Simulation summary

Compound	Space group	System	Theory	Remark	Result
rs-Al$_{0.75}$Sc$_{0.25}$N with 6.25% Si and 2.08% charge-compensating vacancies on the cation sites	-	stress-free, one quasi-random Al32Sc12Si3N48 cell	LDA	not checked against measurements	lattice constant a 4.128 Å
polar Pca2₁ ZrO$_{2}$ containing La on 6.25% of cation sites together with compensating O-site vacancies on 1.56% of O sites	-	(111) film at -1% biaxial strain, one quasi-random Zr30La2O63 cell	LDA	not checked against measurements	mean static permittivity (at fixed strain) 25.2; static permittivity normal to the film (at fixed strain) 25.9; mean optical permittivity 5.45; static permittivity along the long axis a (at fixed strain) 21.6; static permittivity along b (at fixed strain) 26.3; static permittivity along the polar axis c (at fixed strain) 27.8
first transition state in the aqueous cleavage of the Zr-N bond of ZrF3-NHZr(OH)3 (a cluster model of the oxidised surface of a nitride of Zr) by HF	-	3 further explicit waters, etchant at 1 mol/L, a path on which the metal first binds the new group; at this point: Zr-F forms	B3LYP-D4/C-PCM	-	Zr-N distance (bond to the leaving group) 2.261 Å; magnitude of the imaginary frequency 131 cm-1; Zr-F distance (forming bond) 2.941 Å; angle between the forming bond and the bond to the leaving group 75 degrees
Al$_{0.67}$Sc$_{0.33}$N (wurtzite), La content 8.33% of cation sites	-	(0001) film at +1% biaxial strain, one quasi-random Al28Sc16La4N48 cell	r2SCAN+rVV10	-	density 3.790 g/cm³; effective polar phonon frequency (perpendicular to c) 533 cm-1; effective polar phonon frequency (along c) 427 cm-1
α-Ga2O3	R-3c	C on O's site, charge +4, C relaxed off the site, like an interstitial beside a vacancy, no free-carrier scattering, 1e20 defects/cm³, averaged over directions	HSE06 (partly with r2SCAN force constants) + T-matrix and Boltzmann transport	the same calculation in r2SCAN missed its lab check on dopants that give free carriers	lattice thermal conductivity at 300 K (with only the defect's mass change) 14.7 W/(m K)
low-density a-InGaZnO$_{4}$ model with ρ = 4.75 g·cm⁻³	-	O atom (bonded to 3 In and 1 Ga; to 2 In, 1 Ga and 1 Zn without the defect; 3.57 Å from the defect) at an O vacancy (charge 0; the missing O was bonded to 2 In and 1 Zn; nearest metals In at 1.8 Å, Zn at 2.2 Å, In at 2.5 Å, Ga at 3.3 Å and In at 3.6 Å)	HSE06 on r2SCAN geometries	such values missed their lab check; a learned potential made the glass; includes a lasting rearrangement of the glass	quadrupole coupling C_Q of ¹⁷O 2.52 MHz
OAc⁻ + Ga DEA channel of gaseous Ga(OAc)	-	-	ωB97M-V//ωB97X-D3(BJ)	not checked against measurements	thermochemical threshold energy at 0 K 1.52 eV
H-terminated Si(100)-(2×1) (one H per dimer atom)	-	C atom (in C5H13AlO; bonded to H, O and 2 C) of reacted AlMe2(OiPr) (inserted into a surface Si-Si bond), coverage 0.85 per nm²	r2SCAN on r2SCAN+rVV10 geometries	other products may be lower	Bader charge of C (ground state) 0.41 e
bare alpha-Al$_{2}$O$_{3}$ (0001)	-	Si atom (in SiH2; bonded to 2 H, and to 3 O of the surface) of reacted SiH2Cl2 (split into SiH2 (on O) and 2 × Cl (on Al)), coverage 0.73 per nm²	r2SCAN on r2SCAN+rVV10 geometries	other products may be lower	Bader charge of Si (ground state) 2.92 e; Bader charge of Si (with the core hole, counting its charge) 2.47 e; adsorbate's gain of Bader electrons with the core hole (which overstates the charge transfer) 0.50
SiHBr⁺ formation from gas-phase SiHBr$_{2}$ (e⁻ + SiHBr$_{2}$ → SiHBr⁺ + Br + 2e⁻)	-	-	r2SCAN-D4//ωB97X-D3(BJ)	not checked against measurements	thermochemical threshold energy at 0 K 11.76 eV
polar Pca2₁ ZrO$_{2}$ containing Sr on 3.12% of cation sites together with compensating O-site vacancies on 1.56% of O sites	-	(111) film at +2% biaxial strain, one quasi-random Zr31SrO63 cell	r2SCAN+rVV10	-	effective coordination number of Sr 6.3; mean bond length of Sr 2.457 Å; effective coordination number of Zr 6.5; mean bond length of Zr 2.150 Å; effective coordination number of O 3.3; mean bond length of O 2.152 Å
the gas-phase reaction Al(NMe2)(OH)2 → Al(NMe2)(OH) + OH	-	-	PBE0-D3(BJ)	-	Al-O distance to the leaving ligand in the reactant 1.695 Å; total Wiberg-Mayer bond order to the leaving ligand 0.79; relaxed force constant of the bond that breaks 395 N/m; Bader charge on the leaving ligand in the reactant -0.85 e; electronic dissociation energy to unrelaxed fragments 524 kJ/mol